Computed values

## Y4Ga2O9 (P21/c)
the study of doping limits (r2SCAN, against HSE06's band edges) results
n-type doping limit (E_CBM − E_F): 1.13 eV
p-type pinning energy relative to the VBM: 1.28 eV

## Zn2SnGeSb4 (I-4)
the study of doping limits (r2SCAN, against HSE06's band edges) results
n-type doping limit (E_CBM − E_F): 0.03 eV
p-type pinning energy relative to the VBM: -0.40 eV
lesser of the p-type doping limit above E_V and the n-type doping limit below E_C: -0.40 eV

## LiSrSb (Pnma)
the study of doping limits (r2SCAN, against HSE06's band edges) results
n-type doping limit (E_CBM − E_F): -0.38 eV
p-type pinning energy relative to the VBM: -0.93 eV

## wurtzite CdS (P63mc)
the study of doping limits (r2SCAN, against HSE06's band edges) results
n-type doping limit (E_CBM − E_F): -0.90 eV
p-type pinning energy relative to the VBM: -0.06 eV
larger of the n-type and p-type doping limits: -0.06 eV